At the HSE06-D3(BJ)//r²SCAN+rVV10 level, the reaction SiH2CH3* + H* → SiH2* + CH4(g) (elimination from an adsorbed fragment; the group's CH3 leaves with the other site's H) at the two atoms of one dimer (Ge-SiH2CH3 and Ge-H) on hydrogen-passivated (2×1) reconstruction of the germanium (001) surface, outside the reaction site (slab model with a 2.56 nm² lateral cell) (remark: not checked against measurements; the path's product lies well above the lowest) shows a reaction energy with products at infinite separation of 1.58 eV, a reaction energy with products still adsorbed of 1.44 eV and an energy needed to release the adsorbed product into the gas phase of 0.15 eV.
At the HSE06-D3(BJ) level, the band of the C-H stretch of CH3 bonded to N (the 5th highest in wavenumber of 6 such; one mode per cell) at the reacting site after the step Hf(NMe2)4 → Hf(NMe2)3* + NMe2* on AlN(10-10), clean surface (computational cell 0.9 nm² in area) (remark: the product may have lower forms) shows an average interatomic distance in the bonds that stretch of 1.104 Å.